Computed values

r²SCAN+rVV10 gives initially bare amorphous InGaZnO4, after adsorbing 7.7 HBr per nm² (1.16 nm² cell) (remark: a rebuilt layer, which a real surface needn't reach; from a provisional projection; one patch of a glass that a learned potential made) an avg. ICOHP (In–O back bonds, intact), before modification, surface In binding 1 added Br of -4.60 eV and an average In-O back-bond ICOHP after surface modification (unbroken bonds, surface In with 1 added Br) of -4.67 eV. r²SCAN+rVV10 gives the initially clean α-Al2O3(1-102) surface after adsorption of 6.6 HF molecules per nm² (1.22 nm² cell) (remark: from a provisional projection) an avg. ICOHP (Al–O back bonds, intact), before modification, surface Al binding 1 added F of -5.00 eV and an average Al-O back-bond ICOHP after surface modification (unbroken bonds, surface Al with 1 added F) of -4.18 eV.